Calculated properties

formula, system, theory, remark, thermochemical threshold energy at 0 K [eV]
gas-phase dissociative electron attachment e⁻ + Pd(allyl)F → Pd(allyl)⁻ (rearranged) + F, -, r2SCAN-D4//ωB97X-D3(BJ), not checked against measurements, 3.70
gas-phase DI channel e⁻ + TaHCl → 2e⁻ + TaCl⁺ + H, -, PBE0-D3(BJ)//ωB97X-D3(BJ), not checked against measurements; a ground state's spin is unsure, 10.28
gas-phase dissociative electron attachment e⁻ + Sn(OH)(Me-amd) → Sn(OH)⁻ + Me-amd, "Me-amd: N,N'-dimethylacetamidinato", PBE0-D3(BJ)//ωB97X-D3(BJ), not checked against measurements, 2.51
dissociative electron attachment to gas-phase Mo(OH)2 producing Mo(OH)⁻ and OH, -, CCSD(T)//ωB97X-D3(BJ), not checked against measurements, 3.53
the gas-phase dissociative ionization e⁻ + CoOBr2 → CoBr2 + O⁺ + 2 e⁻, -, r2SCAN-D4//ωB97X-D3(BJ), not checked against measurements, 16.66
gas-phase DI channel e⁻ + RhO(OH) → 2e⁻ + Rh(OH)⁺ + O, -, ωB97M-V//ωB97X-D3(BJ), "not checked against measurements; unsure, as CCSD(T) disagrees; a ground state's spin is unsure", 12.28
gas-phase dissociative ionization e⁻ + SiH3(StBu) → SiH3⁺ + StBu + 2 e⁻, -, CCSD(T)//ωB97X-D3(BJ), not checked against measurements, 11.69
gas-phase ion-pair formation e⁻ + TiMeF2 → TiF2⁺ + CH3⁻ + e⁻, -, PBE0-D3(BJ)//ωB97X-D3(BJ), not checked against measurements, 10.68
gas-phase dissociative electron attachment e⁻ + AlH(iPr) → Al(iPr) + H⁻, -, B2GP-PLYP-D3(BJ)//ωB97X-D3(BJ), not checked against measurements, 1.46
dissociative electron attachment to gas-phase IBr yielding Br⁻ and I, -, CCSD(T)//ωB97X-D3(BJ), not checked against measurements, -1.59
"OH⁻ formation from gaseous In(OH)3 by electron-induced ion-pair dissociation, leaving In(OH)2⁺", -, PBE0-D3(BJ)//ωB97X-D3(BJ), not checked against measurements, 9.48
gas-phase dissociative ionization e⁻ + SnCl3(NEtMe) → SnCl3⁺ + NEtMe + 2 e⁻, -, r2SCAN-D4//ωB97X-D3(BJ), not checked against measurements, 10.96
gas-phase dissociative ionization e⁻ + Ga(vinyl)3 → Ga(vinyl)2 + C2H3⁺ + 2 e⁻, -, PBE0-D3(BJ)//ωB97X-D3(BJ), not checked against measurements, 12.22
gas-phase dissociative ionization e⁻ + Cu(allyl)2 → Cu(allyl) + allyl⁺ + 2 e⁻, -, B2GP-PLYP-D3(BJ)//ωB97X-D3(BJ), not checked against measurements, 9.41
the gas-phase ion-pair formation e⁻ + As(iPr)Cl2 → AsCl2⁻ + iPr⁺ + e⁻, -, ωB97M-V//ωB97X-D3(BJ), not checked against measurements; a ground state's spin is unsure, 7.98
"process e⁻ + SiF(OSiH3) → SiF + SiH3O⁻ (dissociative attachment, gas phase)", -, CCSD(T)//ωB97X-D3(BJ), not checked against measurements, 2.48